compound & space group & functional & real dielectric function ε$_{1}$(633 nm) & imaginary part of the relative permittivity at 633 nm \\
\hline
RhCoZr$_{6}$ & I4/mmm, tetragonal & r²SCAN & -6.0 & 25 \\